1. RbSc₅Te₈ (C2/m): r2SCAN+rVV10 G 20.3 GPa, E 51.0 GPa, Poisson's coefficient ν 0.25, theoretical density 5.03 g/cc, inverse volume compressibility 34.2 GPa, universal anisotropy factor AU 0.30
2. Cr₆BC₃ (Amm2): r²SCAN G 159 GPa, E 382 GPa, Poisson's coefficient ν 0.20, theoretical density 6.46 g/cc, inverse volume compressibility 213 GPa, universal anisotropy factor AU 0.12
3. ZrPt₃Al₂ (P6₃/mmc): r²SCAN G 75.0 GPa, E 199 GPa, Poisson's coefficient ν 0.32, theoretical density 12.5 g/cc, inverse volume compressibility 188 GPa, universal anisotropy factor AU 0.15
4. SrAgSi (I-4m2): r²SCAN G 19.7 GPa, E 52.7 GPa, Poisson's coefficient ν 0.34, theoretical density 4.92 g/cc, inverse volume compressibility 52.9 GPa, universal anisotropy factor AU 0.34
5. BaSrZn₂O₂Te₂ (P3m1): r²SCAN G 24.9 GPa, E 63.9 GPa, Poisson's coefficient ν 0.28, theoretical density 5.41 g/cc, inverse volume compressibility 48.4 GPa, universal anisotropy factor AU 0.16
6. Sr₈Pt₂Au (C2/m): r²SCAN G 11.1 GPa, E 28.7 GPa, Poisson's coefficient ν 0.29, theoretical density 4.75 g/cc, inverse volume compressibility 23.0 GPa, universal anisotropy factor AU 0.83
7. CaAu₂S₂ (I4₁/amd): r²SCAN G 15.3 GPa, E 41.3 GPa, Poisson's coefficient ν 0.35, theoretical density 7.41 g/cc, inverse volume compressibility 42.7 GPa, universal anisotropy factor AU 0.81
8. CrSbSe₃ (Pnma): r2SCAN+rVV10 G 25.3 GPa, E 63.1 GPa, Poisson's coefficient ν 0.25, theoretical density 5.80 g/cc, inverse volume compressibility 39.9 GPa, universal anisotropy factor AU 0.78